## Zn3InPAs2 [P-6m2, hexagonal]
PET-OMAD-S (machine-learned potential) results
elastic stiffness constant C11: 107.6 GPa
elastic stiffness constant C12: 54.56 GPa
elastic stiffness constant C13: 47.13 GPa
elastic stiffness constant C33: 104.2 GPa
elastic stiffness constant C44: -95.54 GPa

## zinc-blende GeC
GFN1-xTB (tight binding) results
K0: 159 GPa